tetragonal Ta-Nb-Au compound Ta3Nb2Au (P4/mmm)
functional: SevenNet-l3i5 (machine-learned potential)
remark: doubtful: it relaxed to a cell whose proportions differ from the given one's by over 8%
formation energy from the elements: -0.08 eV/atom

Cs2NaInBr2Cl4 (I4/mmm)
functional: LDA
formation energy from the elements: -1.85 eV/atom

rhombohedral Ag-Al compound AgAl4 (R-3m), +2% uniaxial strain along [11-20], other dimensions held
functional: r2SCAN
theoretical VBM–CBM gap: 0.00 eV

monoclinic TaNbAsP (Pc), +1.5% biaxial strain in the (010) plane, other dimensions held
functional: PBEsol
remark: without LO-TO splitting
ω_max(Γ): 363 cm^-1

monoclinic Li2Al2S3Se (C2)
functional: r²SCAN+D3(BJ)-ATM
static dielectric constant: 6.5

rhombohedral GaAl3SbAs3 (R3m), -1.2% uniaxial strain along [1-100]
functional: r2SCAN
cell parameter a: 4.064 Å
c: 40.25 Å
density: 4.270 g cm⁻³
nearest-neighbor distance averaged over all atoms: 2.475 Å
distance from arsenic to the closest atom in its first coordination shell: 2.450 Å
longest As–neighbour distance in the first coordination sphere: 2.488 Å

tetragonal HfV2O4 (hafnium vanadium oxide) (I41/amd)
functional: r2SCAN
largest on-site spin moment: 2.141 Bohr magnetons

tetragonal CsCaBN2 (I-4m2)
functional: sX-LDA
theoretical E_g (direct): 0.903 eV

Cs2Pb2Br3Cl3 (Cm)
functional: r2SCAN
harmonic mean of the directional hole effective masses: 0.753 m_0
highest Γ-point phonon frequency of the simulation cell: 188.3 cm^-1
mixing enthalpy with respect to Cmcm CsPbBr3 and Cmcm CsPbCl3: 3.158 meV atom⁻¹

cubic ordered MgS0.25Se0.75 (Pm-3m), -1.5% uniaxial strain along [001]
functional: PET-OMat-S (machine-learned potential)
E_strain: 1.532 meV atom⁻¹
uniaxial stress σ (positive in tension): -1.668 GPa

tetragonal Fe-Rh-In compound FeRh2In (P4/mmm), -1.5% uniaxial strain along [100]
functional: r²SCAN+rVV10
magnetic moment per atom: 1.16 μB per atom

rhombohedral AgF3 (silver fluoride) (R-3c), on the lattice of CuF3
functional: r2SCAN
theoretical VBM–CBM gap: 0.00 eV